NiSi<sub>5</sub>P<sub>4</sub> [I-4], gap: HSE06, wavelength: 388, period: 106, width: 32, height: 159 by Meep, on r2SCAN with the gap of HSE06 → extinction ratio of the wire-grid polariser at a wavelength of 388 nm 55.9 dB, TM transmittance of the wire-grid polarizer at 388 nm 59 %